First-principles data

non-crystalline In–Ga–Zn oxide with [In]:[Ga]:[Zn] = 2:1:1, O atom (bonded to 2 In and 1 Zn; 3.70 Å from the defect) at an O vacancy holding two H (charge +2; as one H on metal and a hydroxyl; the missing O was bonded to 3 In and 1 Zn; nearest metals Zn at 1.8 Å, In at 2.1 Å, In at 2.4 Å, In at 2.4 Å and Ga at 3.8 Å) by r2SCAN (remark: such values missed their lab check; a learned potential made the glass) -> electric quadrupole coupling constant C_Q of the O-17 nucleus 2.76 MHz, asymmetry parameter η of the electric field gradient tensor 0.54
non-crystalline In–Ga–Zn oxide with [In]:[Ga]:[Zn] = 3:2:1, O atom (bonded to 1 In, 1 Ga and 2 Zn at 1.94 to 2.17 Å), pristine, quenched model 1 by HSE06 on r²SCAN geometries (remark: such values missed their lab check; a learned potential made the glass; the sign means little, as η is near 1) -> electric quadrupole coupling constant C_Q of the O-17 nucleus 3.63 MHz
low-density non-crystalline InGaZnO<sub>4</sub> (mass density 4.75 g/cm³), O atom (bonded to 1 In, 1 Ga and 2 Zn; 3.17 Å from the defect) at interstitial H (charge +1; as a hydroxyl; nearest metals Zn at 2.4 Å, Zn at 2.4 Å, Ga at 2.7 Å, In at 2.9 Å and Zn at 3.4 Å) by r2SCAN (remark: such values missed their lab check; a learned potential made the glass) -> electric quadrupole coupling constant C_Q of the O-17 nucleus 2.49 MHz, asymmetry parameter η of the electric field gradient tensor 0.82
amorphous In-Ga mixed oxide with a molar In-to-Ga ratio of 3:1, O atom (bonded to 3 In; to 4 In without the defect; 3.36 Å from the defect) at an O vacancy holding one H (charge +1; as H on metal; the missing O was bonded to 2 In and 1 Ga; nearest metals Ga at 1.8 Å, In at 2.6 Å, In at 2.6 Å, Ga at 2.9 Å and In at 3.6 Å) by r2SCAN (remark: such values missed their lab check; a learned potential made the glass; the sign means little, as η is near 1) -> electric quadrupole coupling constant C_Q of the O-17 nucleus 3.41 MHz, asymmetry parameter η of the electric field gradient tensor 0.99
amorphous In-Ga-Zn oxide (In:Ga:Zn = 4:1:1), O atom (of a hydroxyl; neighbours In at 2.10 Å (which has 5 O), In at 2.13 Å (5 O); H at 1.014 Å; 1.01 Å from the defect) at interstitial H (charge -1; as a hydroxyl; nearest metals In at 2.4 Å, In at 2.4 Å, In at 2.5 Å, In at 2.9 Å and Ga at 3.0 Å) by HSE06 on r²SCAN geometries (remark: such values missed their lab check; a learned potential made the glass; metals trap two of the electrons, and in HSE06 such forms are almost never as stable as charge +1; includes a lasting rearrangement of the glass; the sign means little, as η is near 1) -> electric quadrupole coupling constant C_Q of the O-17 nucleus 4.11 MHz, asymmetry parameter η of the electric field gradient tensor 0.69
non-crystalline In–Ga–Zn oxide with [In]:[Ga]:[Zn] = 5:1:6, O atom (bonded to 2 In and 2 Zn; 2.82 Å from the defect) at interstitial H (charge -1; as H on metal; nearest metals Zn at 1.7 Å, Zn at 1.7 Å, Zn at 1.8 Å, In at 2.9 Å and Zn at 3.3 Å) by r2SCAN (remark: such values missed their lab check; a learned potential made the glass; usually not the lowest form at this charge; includes a lasting rearrangement of the glass) -> electric quadrupole coupling constant C_Q of the O-17 nucleus -0.88 MHz, asymmetry parameter η of the electric field gradient tensor 0.61
amorphous In-Ga mixed oxide with a molar In-to-Ga ratio of 1:2, O atom (bonded to 3 Ga; 2.64 Å from the defect) at interstitial H (charge +1; as a hydroxyl; nearest metals Ga at 2.3 Å, In at 2.5 Å, In at 2.5 Å, Ga at 2.7 Å and Ga at 2.9 Å) by r2SCAN (remark: such values missed their lab check; a learned potential made the glass) -> electric quadrupole coupling constant C_Q of the O-17 nucleus 5.13 MHz, asymmetry parameter η of the electric field gradient tensor 0.50
non-crystalline In–Ga–Zn oxide with [In]:[Ga]:[Zn] = 1:1:4, O atom (bonded to 1 Ga and 2 Zn; 2.79 Å from the defect) at interstitial H (charge -1; as H on metal; nearest metals In at 1.8 Å, Ga at 2.4 Å, Zn at 2.6 Å, Zn at 2.7 Å and Ga at 3.3 Å) by LAK on r²SCAN geometries (remark: such values missed their lab check; a learned potential made the glass; usually not the lowest form at this charge) -> electric quadrupole coupling constant C_Q of the O-17 nucleus 4.24 MHz